Simulation summary

r²SCAN+D3(BJ) gives a sheet of Hf3S5Se (space group R3) (2 layers) a mean distance to the nearest neighbour of 2.548 Å, a height between the outermost atoms of 9.013 Å and a mean spacing of the layers of 5.978 Å.
PBEsol predicts that Pd4Ni2Si3 (010) (space group #38) (5.3 Å film) has a mean distance to the nearest neighbour of 2.322 Å, a distance between the film's outermost nuclei of 4.124 Å and a shortest distance between two atoms of 2.265 Å.
PBE+D3(BJ) gives a sheet of PtSSe (space group P21/m) (2 layers) a mean distance to the nearest neighbour of 2.434 Å, a height between the outermost atoms of 7.548 Å and a mean spacing of the layers of 4.913 Å.
PBE gives the (11-20) surface of RhCo (space group R-3m) (7.9 Å film) a mean distance to the nearest neighbour of 2.483 Å, a distance between the film's outermost nuclei of 6.512 Å and a shortest distance between two atoms of 2.399 Å.
r2SCAN gives metallic silver (0001) (space group #166) (4.7 Å film) a mean distance to the nearest neighbour of 2.884 Å, a distance between the film's outermost nuclei of 2.354 Å and a shortest distance between two atoms of 2.884 Å.
PBE gives hcp elemental ruthenium (10-10) (11.8 Å film) a mean distance to the nearest neighbour of 2.636 Å, a distance between the film's outermost nuclei of 9.991 Å and a shortest distance between two atoms of 2.616 Å.
PBEsol predicts that TaNbC2 (110) (space group #123) (4.5 Å film) has a mean distance to the nearest neighbour of 2.130 Å, a distance between the film's outermost nuclei of 2.269 Å and a shortest distance between two atoms of 2.112 Å.
PBE gives CaPd2As2 (100) (space group #139) (8.7 Å film) a mean distance to the nearest neighbour of 2.603 Å, a distance between the film's outermost nuclei of 7.044 Å and a shortest distance between two atoms of 2.462 Å.
PBEsol predicts that MnCoGe (11-20) (space group #194) (4.0 Å film) has a mean distance to the nearest neighbour of 2.438 Å, a distance between the film's outermost nuclei of 2.402 Å and a shortest distance between two atoms of 2.417 Å.
PBEsol predicts that disilicon carbide (001) (space group #227) (8.1 Å film) has a mean distance to the nearest neighbour of 2.000 Å, a distance between the film's outermost nuclei of 6.018 Å and a shortest distance between two atoms of 1.973 Å.
r2SCAN gives the (010) surface of Ge2SeTe (space group Cm) (8.1 Å film) a mean distance to the nearest neighbour of 2.588 Å, a distance between the film's outermost nuclei of 6.241 Å and a shortest distance between two atoms of 2.474 Å.
PBE gives Ru2Al3 (001) (space group #139) (7.2 Å film) a mean distance to the nearest neighbour of 2.534 Å, a distance between the film's outermost nuclei of 5.474 Å and a shortest distance between two atoms of 2.496 Å.
r2SCAN gives the (100) surface of NaZnSb (space group P4/nmm) (11.0 Å film) a mean distance to the nearest neighbour of 2.836 Å, a distance between the film's outermost nuclei of 9.222 Å and a shortest distance between two atoms of 2.602 Å.
PBEsol predicts that the (11-20) surface of RuIr (space group P-6m2) (4.1 Å film) has a mean distance to the nearest neighbour of 2.472 Å, a distance between the film's outermost nuclei of 2.482 Å and a shortest distance between two atoms of 2.445 Å.
PBEsol gives the (010) surface of PdNiSi2 (space group P21/m) (5.1 Å film) a mean distance to the nearest neighbour of 2.268 Å, a distance between the film's outermost nuclei of 3.373 Å and a shortest distance between two atoms of 2.203 Å.
PBEsol predicts that a 2D slab of Ge3H (with F for the outermost H) has a mean distance to the nearest neighbour of 2.097 Å, a height between the outermost atoms of 10.71 Å and a distance from a replaced site to the nearest atom of the rest of the film of 1.749 Å.
PBE gives C49 zirconium disilicide (001) (9.2 Å film) a mean distance to the nearest neighbour of 2.540 Å, a distance between the film's outermost nuclei of 7.608 Å and a shortest distance between two atoms of 2.371 Å.
PBE+D3(BJ) gives a 2D slab of δ-gallium monoselenide (1 layer) a mean distance to the nearest neighbour of 2.463 Å, a height between the outermost atoms of 4.815 Å and a lattice constant a of 3.772 Å.
PBE predicts that the (11-20) surface of Al5P3N2 (space group R3m) (5.4 Å film) has a mean distance to the nearest neighbour of 2.095 Å, a distance between the film's outermost nuclei of 4.446 Å and a shortest distance between two atoms of 1.822 Å.
PBEsol gives a slab cut parallel to the (10-10) plane of nickel ditelluride (about 10 Å thick, with Cl for the outermost Te) a mean distance to the nearest neighbour of 2.452 Å, a height between the outermost atoms of 8.570 Å and a distance from a replaced site to the nearest atom of the rest of the film of 2.356 Å.
PBE gives zinc silicon nitride (11-20) (space group #160) (7.7 Å film) a mean distance to the nearest neighbour of 1.771 Å, a distance between the film's outermost nuclei of 6.913 Å and a shortest distance between two atoms of 1.643 Å.
PBE gives a (110) film of HgTe (about 14 Å thick, with Se for the outermost Te) a mean distance to the nearest neighbour of 2.766 Å, a height between the outermost atoms of 11.74 Å and a distance from a replaced site to the nearest atom of the rest of the film of 2.680 Å.
PBEsol gives the (010) surface of W2GeSi3 (space group Amm2) (9.1 Å film) a mean distance to the nearest neighbour of 2.531 Å, a distance between the film's outermost nuclei of 7.368 Å and a shortest distance between two atoms of 2.491 Å.
PBEsol gives rock-salt germanium(II) telluride (100) (6.0 Å film) (remark: doubtful: the cells may differ in a second way, such as a distortion that only some of them made, so their differences needn't come from the stated change) a mean distance to the nearest neighbour of 2.703 Å, a distance between the film's outermost nuclei of 3.063 Å and a shortest distance between two atoms of 2.703 Å.